According to HSE06-D3(BJ)//r2SCAN+rVV10, the reaction O-H* + SiMe2(nOct)(NMe2) → O-SiMe2(nOct)* + HNMe2 (SiMe2(nOct)(NMe2) = (dimethylamino)dimethyl(octyl)silane) on amorphous HfO2 with 6.7 OH per nm² (2.39 nm² cell) (remark: r2SCAN+rVV10 missed its lab check on barriers; a lower path may exist; one patch of a glass that a learned potential made) has an energy of the transition state with respect to the separated reactants of -0.42 eV.